formula  system  method  remark  Marcus activation energy for electron capture by the defect in charge state +1 [eV]  Marcus barrier for hole capture in charge state 0 [eV]
silicon-I  Na–Au defect pair (Na_i–Au_Si), net magnetization 1 μB (q = +1), 0 μB (q = 0)  hybrid DFT (HSE06)  the spin is unsure; such barriers missed their lab check, and real ones can be far lower  1.10  0.05